{"formula": "non-crystalline InGaZnO4", "case": "Zn atom (with a share of the trapped electrons; neighbours O at 2.01, 2.02, 2.20 and 2.35 Å; nearest metal Zn at 2.38 Å; 4.31 Å from the defect) at interstitial H (charge -1; as a hydroxyl; nearest metals Zn at 2.5 Å, Ga at 2.7 Å, Zn at 2.7 Å, In at 2.8 Å and Zn at 2.8 Å)", "xc": "HSE06 on r2SCAN geometries", "remark": "such values missed their lab check; a learned potential made the glass; metals trap two of the electrons, and in HSE06 such forms are almost never as stable as charge +1; includes a lasting rearrangement of the glass", "⁶⁷Zn C_Q [MHz]": 17.3, "asymmetry parameter of the nuclear quadrupole interaction": 0.23}